DFT results

At the DD-RSH-CAM level, Na2CdGeSe4 (I-4, tetragonal) shows a calculated energy band gap of 3.2 eV.
According to BEEF-vdW, Sc4Au3 (R-3m) (remark: doubtful: it includes the strain energy of another functional's geometry) has a ΔEf of -0.6 eV atom⁻¹.